Calculated properties

At the r²SCAN level, a Te_i⁰ center in triclinic AgMnInTe3 (space group P1, no. 1) (36-atom simulation cell) shows a largest host-atom relaxation distance of 1.098 Å.

According to r²SCAN, a neutral As interstitial in MgAs2O6 (space group P-31m) (27-atom cell) has a largest host-atom relaxation distance of 1.822 Å.

According to r²SCAN, a neutral Sr interstitial in Sr3MgAg8 (space group Cm) (36-atom cell) has a largest host-atom relaxation distance of 3.252 Å.

According to r²SCAN, a Sn_i⁰ center in monoclinic Ca2Ir2InSn3 (space group Cm, no. 8) (32-atom simulation cell) has a largest host-atom relaxation distance of 2.483 Å.

According to r²SCAN, a C_i⁰ center in orthorhombic PdTe2 (palladium ditelluride) (space group Pnma, no. 62) (24-atom simulation cell) has a largest host-atom relaxation distance of 0.551 Å.

According to r²SCAN, an O_i⁰ center in trigonal AgCuF6 (space group P312, no. 149) (24-atom simulation cell) has a largest host-atom relaxation distance of 1.028 Å.

At the r²SCAN level, a Ba_i⁰ center in hexagonal BaMg6Zn4 (space group P-6m2, no. 187) (33-atom simulation cell) shows a largest host-atom relaxation distance of 2.505 Å.

According to r²SCAN, a neutral C interstitial in Y6Si2PTe3 (space group C2/m) (36-atom cell) has a largest host-atom relaxation distance of 0.259 Å.